C10H4F2O2S [Pnma] (at 3 GPa) was studied in DD-PBE0, where its theoretical bandgap energy equals 5.34 eV.
Mn3Fe2Pd [P3m1] (same cell size and shape as Mn3Fe2Ni) was studied in PBEsol, where its theoretical bandgap energy equals 0.00 eV.
Within optB86b-vdW, Nb7Mo [P4/mmm] is found to have a theoretical bandgap energy of 0.00 eV.
PtAuSe2 [P2/m] was studied in LDA, where its theoretical bandgap energy equals 0.00 eV.
HgPb4Se5 [R-3m] was studied in HSE06, where its theoretical bandgap energy equals 0.84 eV.
Within HSE06, Mn6ZnSn [Pm] (at 2 GPa) is found to have a theoretical bandgap energy of 0.00 eV.
Within SOGGA, PdAuSn6 [R-3] is found to have a theoretical bandgap energy of 0.00 eV.
Within HSE06, Ga3Al2PSb4 [R3m] (-3.6% uniaxial strain along [11-20]) is found to have a theoretical bandgap energy of 0.00 eV.
Sc3Hf2TiIr6 [Cmmm] was studied in HSE06, where its theoretical bandgap energy equals 0.00 eV.
Within PBEsol, HfZr2VN4 [C2] (ferromagnetic order) is found to have a theoretical bandgap energy of 0.00 eV.
Within PBEsol, FeRh2Te4 [P-1] is found to have a theoretical bandgap energy of 0.00 eV.
Within PBE0-1/3, Ag2SnSe2Te [Cmc2_1] (at 0.5 GPa) is found to have a theoretical bandgap energy of 2.11 eV.
Cu2HgGeS2Se2 [Fmm2] was studied in HSE06, where its theoretical bandgap energy equals 0.86 eV.
When unstrained CdO (Fm-3m) is measured, the optical gap is 2.1 eV (mostly optical gaps, may exceed electronic gap). Within HSE06, rock-salt cadmium(II) oxide ([001] axis strained uniaxially by -4.5%) (remark: doubtful) is found to have a theoretical bandgap energy of 0.75 eV.
Within HSE06, ordered Hf2.5Ti1.5W3 [Pm] is found to have a theoretical bandgap energy of 0.00 eV.
NbPdSi [Pnma] (biaxially strained by +2.4% in the (010) plane) was studied in HSE06, where its theoretical bandgap energy equals 0.00 eV.
Within r2SCAN+D3(BJ), C12H16Cl2AuN4O2 [P-1] (at 8 GPa) is found to have a theoretical bandgap energy of 0.00 eV.
V2NiRu7Si6 [Fmm2] (-2.25% biaxial strain in the (001) plane) was studied in r2SCAN, where its theoretical bandgap energy equals 0.00 eV.
Within HSE06, MgAl2Se2Te2 [C2] is found to have a theoretical bandgap energy of 2.80 eV.
La2CI2 [P-3m1] was studied in LDA, where its theoretical bandgap energy equals 0.24 eV.
ordered Ba0.25Ca0.75Se [Cmmm] was studied in DD-RSH-CAM, where its theoretical bandgap energy equals 3.36 eV.
Experimentally, unstrained As2Se3 (amorphous) has an optical gap of 1.76 eV (298 K, Tauc gap). Within PBE0, arsenic selenide (As2Se3) [C2/m] (+2% strain along [010], no Poisson relaxation) is found to have a theoretical bandgap energy of 1.58 eV.
C10H10Fe [P21/c] (at 3 GPa) was studied in DD-r2SCANH, where its theoretical bandgap energy equals 6.68 eV.
Within HSE06, ordered Ta0.5Nb0.5Pd2 [Cmmm] is found to have a theoretical bandgap energy of 0.00 eV.